DFT results

- BeZn2STeSe [C2]: GGA-PBEsol longitudinal speed of sound in a polycrystal 4.723 km/s, transverse speed of sound in a polycrystal 2.576 km/s, elastic Debye temperature 309.7 K